Simulation summary

| compound | system | theory | remark | result |
|---|---|---|---|---|
| fluorinated (-111) surface of monoclinic HfO2, carrying 18.3 F per nm², after 4.6 exchanges per nm², each of an O for 2 F | one impact of a neutral 50 eV Ar atom, normal incidence, impact line 0.85 Å from a F atom 2.1 Å below the top and 1.61 Å from a Hf atom 2.9 Å below the top, slab at 0 K | r2SCAN molecular dynamics | not checked against measurements; one trajectory, not a mean | number of the slab's bonds left broken (between the atoms that remain, after relaxing) 3; number of new bonds in the slab (between the atoms that remain, after relaxing) 3 |
| reconstructed amorphous Al2O3 with F | one impact of a neutral 25 eV Ar atom, 0° incidence (along the normal), aimed 0.1 Å from the top Al atom, passing an F 1.3 Å above the top at 0.84 Å and an Al at the top at 0.10 Å, slab temperature 0 K | r2SCAN molecular dynamics | not checked against measurements; one trajectory, not a mean; a learned potential made the glass | number of the slab's bonds left broken (between the atoms that remain, after relaxing) 2; number of new bonds in the slab (between the atoms that remain, after relaxing) 2 |
| clean (110) surface of tungsten | one impact of a neutral 25 eV Kr atom, 0 K slab, normal-incidence trajectory whose line lies 0.87 Å from one W at the top and 0.84 Å from another W 2.1 Å under the top | r2SCAN molecular dynamics | not checked against measurements; one trajectory, not a mean | number of the slab's bonds left broken 0.00 |
| O/Mo(110) (2×1), θ = 0.5 ML, threefold-hollow adsorption | one impact of a neutral 25 eV Kr atom, incident along the normal, on a line that passes 0.97 Å from Mo 0.1 Å below the top and 1.70 Å from Mo at the top, slab at 0 K | r2SCAN molecular dynamics | not checked against measurements; one trajectory, not a mean | number of the slab's bonds left broken 0.00 |
| initially bare Si(100), with buckled dimers (p(2×2)), after adding 8.5 F per nm² | one impact of a neutral 25 eV Ar atom, incident along the normal, on a line that passes 0.78 Å from F 1.4 Å above the top and 0.24 Å from Si 0.1 Å below the top, slab at 0 K | r2SCAN molecular dynamics | not checked against measurements; one trajectory, not a mean | number of the slab's bonds left broken (between the atoms that remain, after relaxing) 3; number of new bonds in the slab (between the atoms that remain, after relaxing) 3 |
| clean (111) surface of copper | one impact of a neutral 50 eV Ar atom, normal incidence, aim line 1.39 Å off one topmost Cu and 1.43 Å off a second topmost Cu, 0 K | r2SCAN molecular dynamics | not checked against measurements; a longer run might end differently; one trajectory, not a mean | number of the slab's bonds left broken (between the atoms that remain, after relaxing) 11; number of new bonds in the slab (between the atoms that remain, after relaxing) 3 |
| unterminated amorphous InGaZnO4 | one impact of a neutral 5 eV Cl atom, θ = 0°, aim point 0.1 Å from the topmost In atom, impact parameters 1.69 Å to O at the top and 0.10 Å to In at 1.2 Å below the top, T = 0 K | r2SCAN molecular dynamics | not checked against measurements; one trajectory, not a mean; a learned potential made the glass | number of the slab's bonds left broken 0.00 |